Computed values

Compound & Symmetry & Theory & Calculated band gap [eV] \\
\hline
CsCuBeS2 & No. 67 & HSE06 hybrid DFT & 2.86 \\